First-principles data

According to PET-MAD-S 1.6 (machine-learned potential), S substituting for As in InAl3AsPSb2 [Pmm2] (1 in 4) has a substitution energy of -0.22 eV.
At the MACE-MPA-0 (machine-learned potential) level, Sb substituting for Se in PbCdSeTe [R3m] (1 in 7) shows a substitution energy of 1.36 eV.
At the GGA-PBE level, a Ge$_{\mathrm{N}}$ center in InN (1/18 substitution) shows a substitution energy of 2.63 eV.
At the MACE-MPA-0+D3(BJ) (machine-learned potential) level, an Au$_{\mathrm{Mg}}$ center in orthorhombic MgSiN$_{2}$ [Pna2$_{1}$] (1/8 substitution) shows a substitution energy of 5.01 eV.
At the GGA-PBE level, a Fe$_{\mathrm{Ru}}$ center in cubic RuRhAgAl [F-43m] (1/8 substitution) shows a substitution energy of -0.30 eV.
According to DFT-LDA, a P$_{\mathrm{S}}$ center (site 3 of 3) in trigonal ordered MoS$_{1.5}$Se$_{0.5}$ [P3m1] (1/12 substitution) (remark: doubtful: it includes the strain energy of another functional's geometry) has a substitution energy of 1.73 eV.
At the GGA-PBE level, a Bi$_{\mathrm{Sb}}$ center in trigonal Ga$_{3}$PAsSb [P3m1] (1/4 substitution) (remark: doubtful: it includes the strain energy of another functional's geometry) shows a substitution energy of 0.60 eV.
According to RPBE, a Hf$_{\mathrm{Ca}}$ center in tetragonal CaBe$_{2}$Ge$_{2}$ [P4/nmm] (1/8 substitution) (remark: doubtful: it includes the strain energy of another functional's geometry) has a substitution energy of 1.50 eV.
At the DFT-LDA level, a Nb$_{\mathrm{W}}$ center (site 2 of 3) in orthorhombic ordered W$_{0.75}$Mo$_{0.25}$S$_{2}$ [Pmm2] (1/6 substitution) (remark: doubtful: it includes the strain energy of another functional's geometry) shows a substitution energy of -0.65 eV.
According to GGA-PBE, a substitutional vanadium impurity at the Ti site (site 1 of 2) in trigonal Ti$_{2}$Si$_{3}$C$_{5}$ [P3m1] (1/6 substitution) has a substitution energy of 0.89 eV.
At the GGA-PBE level, Ru substituting for Ir in Zr2IrAuSn2 [R3m] (1 in 4) (remark: doubtful: it includes the strain energy of another functional's geometry) shows a substitution energy of 1.40 eV.
At the AM05 level, a Ge$_{\mathrm{In}}$ center (site 3 of 3) in rhombohedral ordered In$_{1.5}$Ga$_{0.5}$O$_{3}$ [R3] (1/12 substitution) (remark: doubtful: it includes the strain energy of another functional's geometry) shows a substitution energy of 0.72 eV.
According to MACE-MPA-0 (machine-learned potential), a S$_{\mathrm{B}}$ center in anti-NiAs-type RhB (1/16 substitution) has a substitution energy of 1.71 eV.
According to PET-OMat-S (machine-learned potential), Au substituting for Cu (next to 6 Al and 4 Co) in CoCuAl2 [Cmmm] (1 in 9) has a substitution energy of 0.07 eV.
According to GGA-PBE, S substituting for N (site 3 of 3) in Zr6CN3 [R3] (1 in 9) has a substitution energy of 0.76 eV.
According to PW91, a Sb$_{\mathrm{Pb}}$ center (next to 1 Se and 5 Te) in tetragonal Pb$_{3}$SnSeTe$_{3}$ [P4/mmm] (1/12 substitution) (remark: doubtful: it includes the strain energy of another functional's geometry) has a substitution energy of 1.01 eV.